DFT results

* Ag2GeS3 in Cmc21: r2SCAN intrinsic coercive field Ec (upper bound) 32.0 MV/cm